Computed values

cubic Fe7Rh intermetallic (space group Im-3m, #229) / r2SCAN meta-GGA / unscreened plasma energy of free electrons 5.27 eV / lowest plasmon 8.97 eV / sunlight absorbed by an opaque piece 38 % / daylight through a 10 nm film 21 % / mean interband ε2 from 800 to 2500 nm 35
tetragonal La2InSi2 (lanthanum indium silicide) (space group P4/mbm, #127) / r2SCAN meta-GGA / unscreened plasma energy of free electrons 3.22 eV / least unscreened plasma energy over polarisations 3.02 eV / lowest plasmon 13.49 eV / sunlight absorbed by an opaque piece 45 % / daylight through a 10 nm film 20 % / width of hyperbolic range 0.00 eV